DFT results

r2SCAN run on ordered Sb1.5P3As0.5Ga2 in R3m, #160 finished: ΔE_f = -0.07 eV/atom
HSE06 run on TaNbVWTe8 in Cm, #8, +4.5% biaxial strain in the (100) plane finished: density of states N(E) averaged over approximately E_F ± 0.4 eV = 0.294 states/eV per atom, electron spin polarization in an energy window around E_F = -5.93 %, largest local spin magnetic moment μ_spin = 2.102 μB
HSE06+D3 run on C8H16N2O8S2 in P-1, #2, -1% uniaxial strain along [001] (remark: doubtful) finished: hole effective mass (harmonic mean over directions) = 8.030 m0
LDA run on SrCaOsH6 in F-43m, #216 (remark: doubtful) finished: hole effective mass (harmonic mean over directions) = 6.457 m0
r2SCAN run on Lu3PBi2 in P-3m1, #164, -0.75% biaxial strain in the (0001) plane finished: ε_zz (z normal to the (0001) plane) = 0.589 %
HSE06 run on CuAuInAlTe4 in I-4, #82, -0.8% biaxial strain in the (110) plane finished: theoretical minimum direct band gap = 0.775 eV, strain energy E_s = 1.133 meV per atom, mean biaxial stress (tension positive) = -0.751 GPa
PET-OMat-S (machine-learned potential) run on Ba2BiH in P4/nmm, #129 finished: average volume per atom = 34.1 Å³/atom
r2SCAN run on Mg2AlVO6 in R3 finished: hole effective mass (harmonic mean over directions) = 1.384 m0
PBEsol run on Ti2CSn MAX phase in P63/mmc, #194 finished: average volume per atom = 14.5 Å³/atom
RPA@r2SCAN run on ordered Sr0.5Ca0.5MoO4 in I-4, #82 finished: ΔE_f = -2.64 eV/atom
r2SCAN run on W3RuN4 in Fmm2, #42 finished: density of states N(E) averaged over approximately E_F ± 0.4 eV = 0.369 states/eV per atom
r2SCAN run on BaLaPt in P4/nmm, #129 finished: average volume per atom = 34.3 Å³/atom
WC run on CrPd4Au3 in I4/mmm, #139, spins ferromagnetic finished: theoretical electronic band gap = 0.00 eV
MACE-MPA-0 (machine-learned potential) run on BaYTi2O6 in P4/mmm, #123 (remark: without LO-TO splitting) finished: highest phonon wavenumber at q = 0 (without LO–TO splitting) = 656 cm⁻¹
PET-MAD-S 1.6 (machine-learned potential) run on ordered Ga0.5Al0.5P0.5As0.5 in Pmm2, #25, -2% biaxial strain in the (001) plane finished: strain energy E_s = 6.517 meV per atom, mean biaxial stress (tension positive) = -2.455 GPa
SevenNet-0 (machine-learned potential) run on K2HgSiTe4 in P4/nbm, #125, P-42m order with 100% unlike pairs finished: Voigt–Reuss–Hill shear modulus = 4.57 GPa, polycrystalline Young's modulus (Hill) = 12.29 GPa, highest Gamma-point phonon wavenumber of the calculated cell = 296.1 cm⁻¹, total-energy difference E − E(ordered I-42m) = 9.545 meV per atom, Poisson's ratio ν_H in the Hill approximation = 0.345, speed of sound (longitudinal, polycrystalline) = 1.996 km/s